| compound | space group | system | method | remark | result |
|---|---|---|---|---|---|
| Cs2GeCl3Br | I4mm | using the Cs2SnCl3Br cell parameters | PBEsol | - | hole mass (harmonic mean over directions) 0.359 m_e |
| ZnHgSSe | P3m1 | (10-10) plane strained biaxially by -4.5% | PBEsol | doubtful: the gap is so narrow that the bands may be inverted | hole mass (harmonic mean over directions) 0.094 m_e |
| In4SnTe4 | Pa-3 | - | r2SCAN | - | hole mass (harmonic mean over directions) 0.274 m_e |
| CuPS3 | P42/mnm | at 2 GPa | GAM | - | hole mass (harmonic mean over directions) 1.522 m_e |
| Xe | Im-3m | at 2 GPa | LDA+SOC | - | hole mass (harmonic mean over directions) 0.886 m_e |
| β-BeO | - | uniaxial strain ∥ [100]: -2% | LDA | - | hole mass (harmonic mean over directions) 1.374 m_e |
| LaSrO2Br | I4mm | - | r2SCAN | - | hole mass (harmonic mean over directions) 2.727 m_e; shear modulus (Hill average) 12.23 GPa; Young's modulus (Hill average) 33.18 GPa; elastic constant C11 102.4 GPa; elastic constant C12 27.16 GPa |
| YTaN2O | P3221 | - | PBEsol | - | hole mass (harmonic mean over directions) 0.672 m_e; energy relative to the P21/c structure 73.78 meV/atom |
| Na2H4InO4Br | P4/nmm | using the Na2H4InO4Cl cell parameters | HSE06 | doubtful: two programs disagree under PBEsol | hole mass (harmonic mean over directions) 1.534 m_e |
| MgCd2WN4 | I-42m | - | MS-B86bl | - | hole mass (harmonic mean over directions) 2.294 m_e |
| SrPdO3 | P63/mmc | using the BaPdO3 cell parameters | r2SCAN | - | hole mass (harmonic mean over directions) 2.293 m_e |
| CaMg2S3 | C2/c | - | TASK | - | hole mass (harmonic mean over directions) 0.610 m_e |
| C4H8N2O2Se | P-1 | ε_biax = +1% in the (010) plane, all other strains zero | rVV10 | doubtful | hole mass (harmonic mean over directions) 3.538 m_e |
| BeTiIrGa | F-43m | - | PBEsol | - | hole mass (harmonic mean over directions) 0.544 m_e |
| Zn3STe2 | C222 | - | PBEsol+D3(BJ) | doubtful: the gap is so narrow that the bands may be inverted | hole mass (harmonic mean over directions) 0.339 m_e |
| InGaMgO4 | R3m | (0001) plane strained biaxially by +1.6% | PBEsol | doubtful | hole mass (harmonic mean over directions) 2.351 m_e |
| Sn3GeO8 | Pmmm | -1% biaxial strain in the (010) plane | PBEsol | - | hole mass (harmonic mean over directions) 1.478 m_e; energy relative to the unstrained cell 4.096 meV/atom; mean in-plane stress, positive in tension -5.352 GPa |
| SnCl2F | I4/mmm | at 4 GPa | PBEsol+D3(BJ) | doubtful: the gap is so narrow that the bands may be inverted | hole mass (harmonic mean over directions) 0.394 m_e |
| In4AlAs5 | Cm | - | r2SCAN | - | hole mass (harmonic mean over directions) 0.090 m_e |
| NaLaSn2O6 | P4/mmm | - | PBEsol | doubtful | hole mass (harmonic mean over directions) 1.870 m_e |
| Li2SnGeS4 | Cm | (100) plane strained biaxially by -1.5% | PBEsol | - | hole mass (harmonic mean over directions) 0.678 m_e; energy relative to the unstrained cell 2.694 meV/atom; mean in-plane stress, positive in tension -1.308 GPa |
| K3Na2AuO2Te | P-4m2 | - | LDA | - | hole mass (harmonic mean over directions) 1.199 m_e |
| Mg2Cd2ZnSe5 | Imm2 | - | PBEsol | - | hole mass (harmonic mean over directions) 0.327 m_e; shear modulus (Hill average) 16.85 GPa; Young's modulus (Hill average) 45.68 GPa; median energy of the optical transitions 5.234 eV; Poisson's ratio (Hill average) 0.355 |
| pyrite-type PtN2 | - | (001) plane strained biaxially by +0.8% | LDA | doubtful | hole mass (harmonic mean over directions) 0.253 m_e |